Computed values

crystal  symmetry  method  energy above competing phases [meV/atom]
H3Li2Na  Immm, no. 71  r2SCAN  37